Computed values

Pb4Sn3S7 (space group Imm2, #44) by HSE06 → calculated maximum gap around the Fermi energy 0.229 eV, calculated HOMO-LUMO energy gap ΔE_HL 0.229 eV
strontium hexafluorotitanate (space group R-3m, #166), (11-20) facet, film thickness 7.2 Å by LDA (remark: doubtful: it includes the strain energy of another functional's geometry) → surface formation energy 0.30 J m⁻²
Sc2PAs (space group R-3m, #166) by TM → density of states within about 0.4 eV of the Fermi energy 0.140 states/eV per atom
In3Cu2Co2Sb3 (space group P3m1), (11-20) surface, 4.1 Å film by HSE06 → work function φ 4.35 eV